Calculations on the Pt(Hf) defect in ordered Hf0.5Zr0.5O2 in P-1 (an ordered alloy) with r2SCAN yield a distance from the Pt atom to its nearest neighbour, O (charge +2) of 1.93 Å, a displacement of the Pt atom from the lattice site (charge +2) of 0.08 Å, a distance from the Pt atom to its nearest neighbour, O (charge -2) of 1.97 Å, a displacement of the Pt atom from the lattice site (charge -2) of 0.83 Å, a distance from the Pt atom to its nearest neighbour, O (charge -4) of 1.93 Å and a displacement of the Pt atom from the lattice site (charge -4) of 1.41 Å.